DFT results

| Crystal | Space group | Case | Theory | Result |
|---|---|---|---|---|
| ordered Ba0.5Sr0.5Zn2O3 | C2/m, monoclinic | - | rigid-ion Morse (force field) | Voigt–Reuss–Hill shear modulus 55.88 GPa; polycrystalline Young's modulus (Hill) 145.3 GPa; highest Γ-point phonon frequency of the simulation cell 693.0 1/cm; energy relative to the composition-weighted average of SrZn2O3 and BaZn2O3 in their Immm forms 10.97 meV/atom; Poisson's ratio (Voigt–Reuss–Hill average) 0.300; longitudinal wave speed cL in a polycrystal 5.519 km/s |
| GaSnO3 | P-31m | - | DFT-r2SCAN | CBM effective mass 0.24 mₑ |
| Pd3Ga2 | I4/mmm, tetragonal | - | SCAN+rVV10 | mean density of states in a window of roughly ±0.2 eV centred on EF 0.309 states/eV per atom |
| ZrNiB4 | Cmmm | - | DFT-r2SCAN | electron-phonon coupling parameter 0.395; electronic mean free path ℓ at 300 K 6.789 nm |
| AgZnGaSe3 | Cm | - | PET-MAD-S 1.6 (machine-learned potential) | heat of formation -0.6 eV/atom |
| ScInBiO2 | I4mm, tetragonal | (001) biaxial strain, ε = -2.4% | DFT-PBEsol | mean density of states in a window of roughly ±0.2 eV centred on EF 0.206 states/eV per atom; E_strained − E_unstrained 13.11 meV/atom; half-trace of the in-plane stress tensor (compression negative) -5.101 GPa |
| ordered CdNSe0.5S2.5 | P1, triclinic | - | DFT-r2SCAN | mean density of states in a window of roughly ±0.4 eV centred on EF 0.170 states/eV per atom |
| RbNaZnO2 | I4mm | - | DFT-HSE06 | density 3.386 g/cm3; average nearest-neighbour interatomic distance 2.052 Å; length of lattice vector a 3.949 Å; c lattice constant 12.95 Å; avg. NN distance at the Na site (5 neighbors) 2.762 Å |
| LiTaIrAl | F-43m, cubic | (001) biaxial strain, ε = +1.5% | DFT-PBEsol | theoretical bandgap energy 0.3 eV |
| LaLuNb2O8 | Cm, monoclinic | (001) biaxial strain, ε = -1% | DFT-r2SCAN | length of lattice vector a 14.78 Å; b-axis lattice constant 3.852 Å; c lattice constant 5.569 Å; density 6.578 g/cm3; average nearest-neighbour interatomic distance 1.989 Å; shortest O–X distance (X in the first shell) 1.819 Å |
| GaAl3As4 | Amm2 | - | DFT-PBEsol | lowest zone-center optical phonon frequency (negative if imaginary) 62.08 1/cm; average lattice thermal conductivity at 300 K 38.18 W/m-K; direction-averaged lattice contribution to the thermal conductivity at 300 K with every element isotopically pure 38.52 W/m-K |
| HfZnGa2 | P4/mmm, tetragonal | - | AM05 | heat of formation -0.4 eV/atom |
| In6AlSb7 | I-4m2, tetragonal | - | PET-MAD-S 1.6 (machine-learned potential) | atomic volume 34 A^3/atom |
| OsGaTl | I4mm, tetragonal | - | AM05 | mean density of states in a window of roughly ±0.2 eV centred on EF 0.240 states/eV per atom; average Fermi velocity 4.805 10⁵ m/s |
| V4InGaC2 | P-6m2 | - | DFT (LDA) | mean density of states in a window of roughly ±0.2 eV centred on EF 0.602 states/eV per atom |
| Na2SrSiO4 | I-42m, tetragonal | - | DFT-r2SCAN | CBM effective mass 0.44 mₑ |